* gas-phase reaction Si(CH3)3(NHSi(CH3)3) + Si(OH)2(OSiH3)2 → Si(CH3)3(OSi(OH)(OSiH3)2) + Si(CH3)3(NH2), second reactant: a molecular model of a geminal silanol; surface modeled: silica: ωB97X-D3(BJ) S(TS) − S(separated reactants) at 298 K and 1 bar on the singlet spin surface -236.4 J/(mol K), ZPE(TS) − ΣZPE(isolated reactants) for the singlet path 13.5 kJ/mol
* gas-phase reaction Al(CH3CH(CH3)O)(CH3)2 + SiH(NH2)3 → AlH(CH3CH(CH3)O)(CH3) + Si(CH3)(NH2)3, second reactant: a molecular model of a hydride on nitride; surface modeled: silicon nitride: ωB97X-D3(BJ) (remark: another of the model's groups binds in the highest saddle, which may lie too low) S(TS) − S(separated reactants) at 298 K and 1 bar on the singlet spin surface -236.8 J/(mol K), ZPE(TS) − ΣZPE(isolated reactants) for the singlet path 14.1 kJ/mol
* reaction Al(CH3)3(g) + SiHCl3(g) → Al(SiCl3)(CH3)2(g) + CH4(g): ωB97X-D3(BJ) S(TS) − S(separated reactants) at 298 K and 1 bar on the singlet spin surface -162.1 J/(mol K), ZPE(TS) − ΣZPE(isolated reactants) for the singlet path 1.2 kJ/mol
* gas-phase formation of Al(NH2NH)(CH3)Cl and CH4 from Al(CH3)2Cl and N2H4 by protonolysis: ωB97X-D3(BJ) S(TS) − S(separated reactants) at 298 K and 1 bar on the singlet spin surface -170.6 J/(mol K), ZPE(TS) − ΣZPE(isolated reactants) for the singlet path -3.8 kJ/mol
* the gas-phase abstraction SiH(CH3)3 + OH → SiH(CH2)(CH3)2 + H2O: ωB97X-D3(BJ) S(TS) − S(separated reactants) at 298 K and 1 bar on the doublet spin surface -120.1 J/(mol K), ZPE correction to the doublet barrier height measured from the isolated reactants -5.3 kJ/mol
* gas-phase protolysis Ti(N(CH3)2)4 + N2H4 → Ti(N(CH3)2)3(NH2NH) + HN(CH3)2: ωB97X-D3(BJ) S(TS) − S(separated reactants) at 298 K and 1 bar on the singlet spin surface -204.6 J/(mol K), ZPE(TS) − ΣZPE(isolated reactants) for the singlet path 0.6 kJ/mol
* the gas-phase reaction RuCp2 + SiCl(OSiH3)3 → RuCpCl + Si(OSiH3)3(cyclo[CHCHCHCHCH]), second reactant: a molecular model of a chloride; surface modeled: silica: ωB97X-D3(BJ) S(TS) − S(separated reactants) at 298 K and 1 bar on the singlet spin surface -225.4 J/(mol K), ZPE(TS) − ΣZPE(isolated reactants) for the singlet path 4.8 kJ/mol
* gas-phase oxidative addition RhCp + H2O → RhHCp(OH): ωB97X-D3(BJ) S(TS) − S(separated reactants) at 298 K and 1 bar on the singlet spin surface -140.9 J/(mol K), ZPE(TS) − ΣZPE(isolated reactants) for the singlet path -2.6 kJ/mol
* gas-phase protolysis Rh(acac)(cod) + HI → Rh(cod)I + Hacac, Hacac: acetylacetone (enol), acac: acetylacetonate, cod: 1,5-cyclooctadiene: ωB97X-D3(BJ) S(TS) − S(separated reactants) at 298 K and 1 bar on the singlet spin surface -158.5 J/(mol K), ZPE(TS) − ΣZPE(isolated reactants) for the singlet path 5.5 kJ/mol
* gas-phase oxidative addition Ru(CH3)Cp(CO) + SiH2Cl2 → Ru(SiH2Cl)(CH3)CpCl(CO): ωB97X-D3(BJ) S(TS) − S(separated reactants) at 298 K and 1 bar on the singlet spin surface -202.2 J/(mol K), ZPE(TS) − ΣZPE(isolated reactants) for the singlet path 9.6 kJ/mol
* bimolecular gas-phase exchange Al(CH3)2Cl + Si2H6 → AlH(CH3)Cl + CH3SiH2SiH3: ωB97X-D3(BJ) S(TS) − S(separated reactants) at 298 K and 1 bar on the singlet spin surface -184.4 J/(mol K), ZPE(TS) − ΣZPE(isolated reactants) for the singlet path 11.3 kJ/mol
* gas-phase addition reaction of MoO2I2 with CH3OH giving MoO(CH3O)(OH)I2: ωB97X-D3(BJ) S(TS) − S(separated reactants) at 298 K and 1 bar on the singlet spin surface -164.3 J/(mol K), ZPE(TS) − ΣZPE(isolated reactants) for the singlet path -5.9 kJ/mol
* the gas-phase abstraction B(CH3)3 + H → B(CH2)(CH3)2 + H2: ωB97X-D3(BJ) S(TS) − S(separated reactants) at 298 K and 1 bar on the doublet spin surface -84.6 J/(mol K), ZPE correction to the doublet barrier height measured from the isolated reactants -5.0 kJ/mol
* gas-phase reaction MoOF4 + SiF(OH)(OSiH3)2 → Mo(OSiF(OSiH3)2)(OH)F4, second reactant: a molecular model of a silanol beside a fluoride; surface modeled: silica: ωB97X-D3(BJ) S(TS) − S(separated reactants) at 298 K and 1 bar on the singlet spin surface -207.4 J/(mol K), ZPE(TS) − ΣZPE(isolated reactants) for the singlet path -5.1 kJ/mol
* reaction WCl5(g) + SiHCl3(g) → W(SiCl3)Cl4(g) + HCl(g): ωB97X-D3(BJ) (ωB97X-V for some structures) S(TS) − S(separated reactants) at 298 K and 1 bar on the doublet spin surface -161.5 J/(mol K), ZPE correction to the doublet barrier height measured from the isolated reactants -7.0 kJ/mol
* gas-phase oxidative addition Pt(CH3)2(cod) + SiH4 → PtH(SiH3)(CH3)2(cod), cod: 1,5-cyclooctadiene: ωB97X-D3(BJ) S(TS) − S(separated reactants) at 298 K and 1 bar on the singlet spin surface -160.3 J/(mol K), ZPE(TS) − ΣZPE(isolated reactants) for the singlet path 10.2 kJ/mol
* gas-phase reaction MoOF4 + cyclo[NHSiH2NHSiH2] → MoO(NHSiH2NHSiH2F)F3, second reactant: a molecular model of a silazane ring of two Si; surface modeled: silicon nitride: ωB97X-D3(BJ) (remark: a structure keeps a stray imaginary mode) S(TS) − S(separated reactants) at 298 K and 1 bar on the singlet spin surface -178.8 J/(mol K), ZPE(TS) − ΣZPE(isolated reactants) for the singlet path 8.5 kJ/mol
* gas-phase reaction Ru(chd)(CO)2 + Si(NH2)4 → RuH(NHSi(NH2)3)(chd)(CO)2, second reactant: a molecular model of an amino group; surface modeled: silicon nitride; chd: 1,3-cyclohexadiene: ωB97X-D3(BJ) S(TS) − S(separated reactants) at 298 K and 1 bar on the singlet spin surface -179.3 J/(mol K), ZPE(TS) − ΣZPE(isolated reactants) for the singlet path -8.1 kJ/mol
* oxidative addition IrH(CO)3(g) + H2O(g) → IrH2(OH)(CO)3(g): ωB97X-D3(BJ) S(TS) − S(separated reactants) at 298 K and 1 bar on the singlet spin surface -145.2 J/(mol K), ZPE(TS) − ΣZPE(isolated reactants) for the singlet path -0.9 kJ/mol
* gas-phase protolysis Ru(C2H5)Cp(CO)2 + N2H4 → Ru(NH2NH)Cp(CO)2 + C2H6: ωB97X-D3(BJ) S(TS) − S(separated reactants) at 298 K and 1 bar on the singlet spin surface -174.3 J/(mol K), ZPE(TS) − ΣZPE(isolated reactants) for the singlet path -11.2 kJ/mol
* oxidative addition Ni(CO)3(g) + CH3CH2I(g) → Ni(C2H5)I(CO)3(g): ωB97X-D3(BJ) S(TS) − S(separated reactants) at 298 K and 1 bar on the singlet spin surface -162.8 J/(mol K), ZPE(TS) − ΣZPE(isolated reactants) for the singlet path -0.1 kJ/mol
* the gas-phase abstraction WF6 + SiCl3 → WF5 + SiCl3F: ωB97X-D3(BJ) S(TS) − S(separated reactants) at 298 K and 1 bar on the doublet spin surface -145.5 J/(mol K), ZPE correction to the doublet barrier height measured from the isolated reactants -0.7 kJ/mol
* vapor-phase conversion of TiF4 to Ti(CH3CH(CH3)O)F3 by protonolysis with CH3CH(CH3)OH (byproduct HF): ωB97X-D3(BJ) S(TS) − S(separated reactants) at 298 K and 1 bar on the singlet spin surface -164.6 J/(mol K), ZPE(TS) − ΣZPE(isolated reactants) for the singlet path -5.1 kJ/mol